Computed values

Calculations on B20 MnSi (uniaxially strained by +0.8% along [111]) with PET-OMat-S (machine-learned potential) yield an energy relative to the unstrained cell of 0.677 meV/atom and a uniaxial stress, positive in tension of 2.369 GPa.
Calculations on triclinic Zn₄SiGe₃N₈ (space group P1) (uniaxially strained by -1.2% along [010]) with PET-OMAD-S (machine-learned potential) yield an energy relative to the unstrained cell of 0.939 meV/atom and a uniaxial stress, positive in tension of -2.119 GPa.
With r2SCAN meta-GGA, we obtain for tetragonal BaSrZr₂O₆ (space group P4/mmm) (uniaxial strain ∥ [001]: +2.4%, transverse dimensions constant) an energy relative to the unstrained cell of 7.598 meV/atom and a uniaxial stress, positive in tension of 7.014 GPa.
Calculations on monoclinic AgAlSeTe (space group Cc) (-1.2% (001) biaxial strain) with DFT (PBE) yield an energy relative to the unstrained cell of 1.259 meV/atom and a mean in-plane stress, positive in tension of -0.593 GPa.
Calculations on hexagonal LaY (space group P-6m2) (+2.4% (0001) biaxial strain) with PET-OMAD-S (machine-learned potential) yield an energy relative to the unstrained cell of 5.567 meV/atom and a mean in-plane stress, positive in tension of 1.147 GPa.
Calculations on rhombohedral Ti₅Pt₅Ge₃Si₂ (space group R3m) (-1.2% (0001) biaxial strain) with SevenNet-0 (machine-learned potential) yield an energy relative to the unstrained cell of 1.905 meV/atom and a mean in-plane stress, positive in tension of -1.437 GPa.
With SevenNet-l3i5+D3(BJ) (machine-learned potential), we obtain for β-GaSe (space group P63/mmc) (+1% biaxial strain in the (0001) plane) an energy relative to the unstrained cell of 1.661 meV/atom and a mean in-plane stress, positive in tension of 1.056 GPa.
With DFT (PBE), we obtain for X1-Lu₂SiO₅ (-2.25% biaxial strain parallel to (001), zero out-of-plane strain) (remark: doubtful) an energy relative to the unstrained cell of 16.21 meV/atom.
With SevenNet-0 (machine-learned potential), we obtain for tetragonal CdP₂ (space group I4₁22) (strained +3% in shear between [110] and [001]) an energy relative to the unstrained cell of 1.028 meV/atom and a shear stress of 0.476 GPa.
With DFT-LDA, we obtain for CuAu-ordered Ga2SbAs (space group P-4m2) (-1.6% biaxial strain in the (110) plane) an energy relative to the unstrained cell of 4.086 meV/atom and a mean in-plane stress, positive in tension of -1.700 GPa.
With PET-OMAD-S (machine-learned potential), we obtain for monoclinic Sn₃GeSi₂N₈ (space group C2) (uniaxially strained by -0.8% along [010]) an energy relative to the unstrained cell of 0.217 meV/atom and a uniaxial stress, positive in tension of -0.735 GPa.
With PET-OMat-S (machine-learned potential), we obtain for trigonal Hf₃ZrNb₂N₆ (space group P3m1) (+2.4% (0001) biaxial strain) an energy relative to the unstrained cell of 14.59 meV/atom and a mean in-plane stress, positive in tension of 8.458 GPa.
Calculations on tetragonal ThCu₂Sn₂ (space group P4/nmm) (+1% (001) biaxial strain) with DFT (PBEsol) yield an energy relative to the unstrained cell of 1.245 meV/atom and a mean in-plane stress, positive in tension of 0.841 GPa.
With vdW-DF-C09, we obtain for Ta3NbN4O4 (space group Cm) (+3% biaxial strain in the (001) plane, other dimensions held) an energy relative to the unstrained cell of 38.73 meV/atom and a mean in-plane stress, positive in tension of 14.31 GPa.
Calculations on trigonal Ga₂CS (space group P3m1) (+3.6% biaxial strain parallel to (10-10), zero out-of-plane strain) with PET-MAD-S 1.6 (machine-learned potential) yield an energy relative to the unstrained cell of 25.19 meV/atom and a mean in-plane stress, positive in tension of 6.216 GPa.
Calculations on rhombohedral CdZnO₂ (space group R3m) (+1% (11-20) biaxial strain) with PBE+D4 yield an energy relative to the unstrained cell of 1.413 meV/atom and a mean in-plane stress, positive in tension of 1.598 GPa.
With PBE+D3(BJ), we obtain for hexagonal InGaSSe (space group P-6m2) (uniaxially strained by -2% along [0001]) an energy relative to the unstrained cell of 1.337 meV/atom and a uniaxial stress, positive in tension of -0.805 GPa.
Calculations on hexagonal Hf₃Al₃C₅ (space group P6₃/mmc) (+2% (10-10) biaxial strain) with SevenNet-l3i5 (machine-learned potential) yield an energy relative to the unstrained cell of 11.19 meV/atom and a mean in-plane stress, positive in tension of 7.247 GPa.
Calculations on FeCoNi2 (space group Pmm2) (-1.2% biaxial strain in the (100) plane) with MACE-MPA-0 (machine-learned potential) yield an energy relative to the unstrained cell of 2.606 meV/atom and a mean in-plane stress, positive in tension of -3.214 GPa.
Calculations on 2H-CuAlO2 (space group P63/mmc) (-2% biaxial strain in the (0001) plane) with CHGNet 0.3.0 (machine-learned potential) yield an energy relative to the unstrained cell of 7.244 meV/atom and a mean in-plane stress, positive in tension of -5.722 GPa.
With DFT (PBEsol), we obtain for monoclinic Ni₂GeSi (space group P2₁/m) (-0.8% (100) biaxial strain) (remark: doubtful) an energy relative to the unstrained cell of 1.123 meV/atom.
Calculations on trigonal Cu₂InAlO₄ (space group P-3m1) (uniaxially strained by -1% along [0001]) with DFT (PBE) yield an energy relative to the unstrained cell of 1.311 meV/atom and a uniaxial stress, positive in tension of -3.359 GPa.
With DFT (PBEsol), we obtain for Sn9Si7 (space group Cmm2) (-0.8% biaxial strain in the (001) plane) an energy relative to the unstrained cell of 1.216 meV/atom and a mean in-plane stress, positive in tension of -0.788 GPa.
Calculations on W4Se5Te3 (space group P3m1) (-0.5% uniaxial strain along [1-100]) with SevenNet-0+D3(BJ) (machine-learned potential) yield an energy relative to the unstrained cell of 0.130 meV/atom and a uniaxial stress, positive in tension of -0.389 GPa.
Calculations on monoclinic InGa₂Al₃As₆ (space group Cm) (-1.5% biaxial strain parallel to (001), zero out-of-plane strain) with DFT (PBEsol) yield an energy relative to the unstrained cell of 6.019 meV/atom and a mean in-plane stress, positive in tension of -2.730 GPa.
Calculations on SnGe3Si2N8 (space group Pm) (+4.5% shear strain between [001] and [010]) with DFT (PBE) yield an energy relative to the unstrained cell of 4.333 meV/atom and a shear stress of 2.428 GPa.
With CHGNet 0.3.0 (machine-learned potential), we obtain for trigonal YLuO₃ (space group P3m1) (+1.5% (0001) biaxial strain) an energy relative to the unstrained cell of 4.417 meV/atom and a mean in-plane stress, positive in tension of 3.430 GPa.
With SevenNet-0 (machine-learned potential), we obtain for Nb6Zn7 (space group R-3m) (-1.5% biaxial strain in the (0001) plane) an energy relative to the unstrained cell of 3.513 meV/atom and a mean in-plane stress, positive in tension of -2.440 GPa.
Calculations on monoclinic Mo₂CoS₄ (space group C2/m) (-1% (010) biaxial strain) with PET-OMat-S (machine-learned potential) yield an energy relative to the unstrained cell of 2.156 meV/atom and a mean in-plane stress, positive in tension of -2.283 GPa.
Calculations on CdZnS2 (space group P-4m2) (-0.5% biaxial strain in the (110) plane) with PBE+D3 yield an energy relative to the unstrained cell of 0.273 meV/atom and a mean in-plane stress, positive in tension of -0.338 GPa.
Calculations on cubic SiO₂ (space group P2₁3) (uniaxially strained by -2.4% along [110]) with BKS (force field) yield an energy relative to the unstrained cell of 2.001 meV/atom and a uniaxial stress, positive in tension of -1.888 GPa.
With SevenNet-l3i5 (machine-learned potential), we obtain for Al2NP (space group P3m1) (-0.75% biaxial strain in the (0001) plane) an energy relative to the unstrained cell of 1.077 meV/atom and a mean in-plane stress, positive in tension of -1.591 GPa.